{"formula": "Be₂P₄SiSn", "sg": "I4̄", "case": "gallium on the silicon site, 1 in 5", "xc": "GGA-PBEsol", "calculated widest gap near the Fermi level [eV]": 0.759, "calculated gap between filled and empty levels [eV]": 0.000}
{"formula": "Hf₃S₄Te₂", "sg": "C2/m", "case": "atomically thin sheet, 2 layers", "xc": "HSE06+D3(BJ)", "calculated band gap [eV]": 0.00}
{"formula": "BiO₈V₂Y", "sg": "I4̄m2", "xc": "rVV10", "volume [Å³/atom]": 14.2}
{"formula": "Hg2ZnSeTe2", "sg": "Cm", "case": "(010) surface, 4.4 Å film", "xc": "HSE03", "electron affinity [eV]": 3.53}
{"formula": "CrMoW", "sg": "P3m1", "case": "neutral chromium vacancy defect (next to 3 Cr, 5 Mo and 6 W), 36-atom cell, from the pure elements", "xc": "r²SCAN", "formation energy [eV]": 2.77}
{"formula": "(112̄0)-oriented CGe₄Sn₃ surface", "sg": "P3m1", "case": "8.1 Å film", "xc": "HSE", "density of states within about 0.2 eV of the Fermi level [states/eV per atom]": 0.294}
{"formula": "MgNi₂Si₂", "sg": "I4/mmm", "xc": "GGA-PBEsol", "density of states within about 0.4 eV of the Fermi level [states/eV per atom]": 0.478}
{"formula": "Ag₂SbSeTe₂", "sg": "Cmc2₁", "xc": "HSE", "remark": "doubtful: it includes the strain energy of another functional's geometry", "formation energy [eV/atom]": -0.06}
{"formula": "In5Al3N8", "sg": "Pm", "case": "S substituting for N (site 1 of 6), 1 in 16", "xc": "GGA-PBEsol", "substitution energy [eV]": 0.85}
{"formula": "H₂Ra₂Te", "sg": "I4/mmm", "xc": "GGA-PBEsol", "elastic Debye temperature [K]": 169.8}
{"formula": "BBa₂Pt₆Sb", "sg": "R3̄m", "case": "neutral barium vacancy defect, 30-atom cell, from the pure elements", "xc": "rev-vdW-DF2", "remark": "doubtful: it includes the strain energy of another functional's geometry", "formation energy [eV]": 3.76}
{"formula": "(100)-oriented Si₃TaTi₂ surface", "sg": "P2/m", "case": "11.2 Å film", "xc": "r²SCAN", "surface energy [J/m2]": 1.79}